First-principles data

[RPBE ΔSCF on r2SCAN+rVV10 geometries] pristine platinum (111) substrate, C atom (in C2H5; bonded to 3 H and C; one of 2 alike) of the adsorbed product of the step ZnEt* → Zn* + Et* (earlier: ZnEt2 dissociates at its bond to Et), surface coverage 0.94 nm⁻² (remark: not checked against measurements; the program warned about the relaxation's electronic state; the product may have lower forms): C 1s CLS (reference: C bonded to 3 H and C in gas-phase Et2Zn, work function φ of the adsorbate-free surface added) = -1.06 eV
[r2SCAN+rVV10] hydroxylated α-cristobalite SiO₂(101) (single silanols, 4.9 OH/nm²), reaction O-W(NtBu)2(NMe2)* + H2O2 → O-W(NtBu)2(OOH)* + HNMe2 (co-reactant's ligand exchange; following O-H* + W(NtBu)2(NMe2)2 → O-W(NtBu)2(NMe2)* + HNMe2; the grafted W is bonded to one O of the surface), 1.63 nm² surface cell: energy of the slab's highest occupied state with respect to vacuum prior to reaction = -5.58 eV, E_LUMO of the slab vs. vacuum (before the step) = -1.39 eV, change in outward electric dipole moment per cell on forming the activated complex from the unreacted surface = 0.38 e Å
[PBEsol] amorphous HfO₂ with 6.7 OH/nm², band of the bend of OH bonded to two Hf (mixed with the Hf-O stretch of OH bonded to two Hf; the 6th highest in wavenumber of 6 such; one mode per cell) at the reacting site before the step O-H* + O-HfCl3* → (O)2HfCl2* + HCl (earlier: HfCl4 binds at O-H and loses Cl as HCl), 1.2 nm² supercell (remark: such values missed their lab check in r2SCAN+rVV10; one small patch, and a learned potential made the glass): harmonic frequency = 481 1/cm
[DD-PBE0 on HSE06 geometries] alpha-Al₂O₃ (space group #167), Si_Al–C_O center, charge 0, spin 1/2, about C1 symmetry, nucleus: O with 4 Al at 1.86 to 1.97 Å, 2.73 Å from the atom with the most spin: ¹⁷O A_iso = -28.8 MHz, anisotropic ¹⁷O hyperfine coupling constant b (A∥ = a + 2b) = -5.75 MHz, electric quadrupole interaction constant eQV_zz/h of O-17 = 2.36 MHz, spin density integrated over the atom's Voronoi cell = 0.039 electrons
[r2SCAN ΔSCF on r2SCAN+rVV10 geometries] pristine aluminum (111) substrate, C atom (in C5H5Ru; bonded to H, 2 C and Ru; one of 5 alike) of the adsorbed product of the step RuCp2 → Ru(C5H5)* + C5H5*, surface coverage 0.91 nm⁻² (remark: its lab check passed, but had no case like this; the product may have lower forms): C 1s binding energy (referenced to the Fermi level, calibrated to one measured line) = 284.69 eV
[r2SCAN molecular dynamics] bare MgO(100), recoil ejection of Mg from the surface, kick 50° from the outward normal at a random open azimuth to the Mg atom, which has 5 Mg-O bonds to the surface and lies 0.04 Å below the highest atom, 1.41 nm² cell at 0 K (remark: not checked against measurements; it probably has to squeeze past another atom; from the kinematics of one elastic head-on hit from behind, so not a sputtering threshold): minimum He ion energy needed to transfer the threshold recoil energy = 36.5 eV, minimum Ne ion energy needed to transfer the threshold recoil energy = 17.9 eV, minimum Ar ion energy needed to transfer the threshold recoil energy = 18.9 eV, minimum Kr ion energy needed to transfer the threshold recoil energy = 25.4 eV, minimum Xe ion energy needed to transfer the threshold recoil energy = 33.6 eV, incident e⁻ energy at the onset of ejection by direct momentum transfer = 169 keV
[PBEsol] Ni, gallium–vacancy pair moving on the nickel sublattice, path: the lowest for long-range travel: migration energy barrier = 1.29 eV
[r2SCAN-D4//ωB97X-D3(BJ)] product complex of the gas-phase protolysis Rh(Me-amd)(CO)2 + CH3SH → Rh(CH3S)(CO)2 + HMe-amd, singlet; HMe-amd: N,N'-dimethylacetamidine, Me-amd: N,N'-dimethylacetamidinate (remark: not checked against measurements): H − H(separated reactants) at 298 K = -102.8 kJ mol⁻¹
[ωB97M-V/SMD//B3LYP-D4] aqueous cleavage of the Si-C bond of Si(OH)2F-CH2SiH3 (a cluster model of SiC or SiCO) by water (helped by ethylenediamine), associative pathway, 3 additional explicit waters, etchant concentration 1 mol/L (remark: this method missed its lab check): Gibbs free energy of association of the separated reactants into the reactant complex at 25 °C = 1.5 kJ mol⁻¹, ΔG_TS1 vs. isolated reactants (Si–O bond making plus 2 H transfers, T = 25 °C) = 35.5 kJ mol⁻¹, ΔG of the adduct intermediate with respect to the separate reactants at 25 °C = 27.2 kJ mol⁻¹, second transition-state free energy at 25 °C for silicon–carbon bond cleavage with 2 hydrogen transfers, referenced to infinitely separated reactants = 119.1 kJ mol⁻¹, relative Gibbs energy of the post-reaction complex (25 °C, separated reactants as zero) = -82.5 kJ mol⁻¹
[PBEsol on HSE06 geometries] GaAs, Ptᵢ defect, charge +1, spin 1/2, about C1 symmetry, nucleus: As with 4 Ga at 2.41 to 2.47 Å, 3.93 Å from the atom with the most spin: quadrupole coupling constant e²qQ/h of ⁷⁵As = 23.7 MHz, spin density integrated over the atom's Voronoi cell = 0.028 electrons
[r2SCAN on HSE06 geometries] m-ZrO₂, Oᵢ–Ti_Zr center, charge -1, spin 1/2, about C1 symmetry, nucleus: Zr with 8 O at 2.07 to 2.36 Å, 2.2 Å from the atom with the most spin (remark: this charge is never the stable one): CQ(⁹¹Zr) = 17.7 MHz, spin density integrated over the atom's Voronoi cell = -0.013 electrons
[r2SCAN+rVV10] bare Co(0001), surface Co atom (bonded to 9 Co, and to O and C of the adsorbate; 0.1 Å above the adsorbate-free surface's top heavy atom) beside the adsorbed product of the step OMe* → O* + CH3* (earlier: OMe is adsorbed alone), coverage 1.19 per nm² (remark: the product may have lower forms): minimum Co–Co bond length = 2.41 Å, max. Co-Co bond distance = 2.54 Å, r(Co_surf–O_ads) = 1.93 Å, r(Co_surf–C_ads) = 2.25 Å
[PBEsol on r2SCAN geometries] m-HfO₂(010) between two Mo(110) contacts (5.6 extra O/nm²), interstitial H (3.3 Å into the electrode from the electrode's outer plane; nearest its centre are H at 0.0 Å, Mo at 1.8 Å and Mo at 1.8 Å) in a stack (remark: atoms' shifts narrowly missed their lab check; one small model of the interface): defect-induced Mo 3d core-level binding energy shift (initial-state approximation, mean of 3 atoms at 1.8 Å from the defect centre) = 0.03 eV, change in initial-state Mo 3d binding energy caused by the defect at one atom 1.9 Å from its centre = 0.05 eV, change in initial-state Mo 3d binding energy caused by the defect at one atom 2.7 Å from its centre = 0.04 eV, change in initial-state Mo 3d binding energy caused by the defect at one atom 2.8 Å from its centre = 0.04 eV, change in initial-state Mo 3d binding energy caused by the defect at one atom 2.9 Å from its centre = 0.03 eV, change in initial-state Mo 3d binding energy caused by the defect at one atom 3.0 Å from its centre = 0.03 eV
[r2SCAN-D4/SMD//B3LYP-D4] wet-etch step in which H₃PO₄ in water breaks the Y-O bond of the Y₂O₃ cluster model YCl₂(H₂O)-OY(OH)₂(H₂O), 3 addl. explicit H2O, 1 M etchant, alt. path (not lowest found), ligand association at the metal first (remark: this method missed its lab check; the metal has fewer neighbors than in many solids, so may react far more easily than its film; the metal may hold too few waters; ωB97M-V's barriers on metals are below measured ones; forms with a further bridge, which can be much lower, were left out): activation free energy at 25 °C (largest rise from the reactants or any earlier minimum) = 42.2 kJ mol⁻¹
[r2SCAN+rVV10 on rescaled r2SCAN geometries] tetragonal RuO₂ (space group #136), B bound to the Ru vacancy, B coordinated by 3 O, vacancy formation energy included, B from B₂H₆ releasing H₂, removed Ru referenced to elemental Ru (remark: not checked against measurements; run without spin, though r2SCAN would give the crystal moments): solution energy E_sol excluding zero-point energy = -1.03 eV, ZPE-corrected solution energy (ZPE from r2SCAN) = -1.31 eV
[harmonic transition-state theory on optB88-vdW//rev-vdW-DF2] H abstraction, Mo((CH₃)₃CN)2(N(CH₃)₂)2(ads) → Mo(CH₃C(CH₂)(CH₃)N)((CH₃)₃CN)(N(CH₃)₂)2(ads) + H(ads), on Mo(321) with 16.2 B atoms/nm² preadsorbed, 1.67 nm² surface supercell (remark: the same calculation in rev-vdW-DF2 missed its lab check on clean surfaces' barriers; the barrier may be far too high, as the path may not begin at the reactant's lowest pose; may be too fast, as any rise to the separated fragments isn't counted): base-10 logarithm of the reactive sticking coefficient at 300 °C = 0.0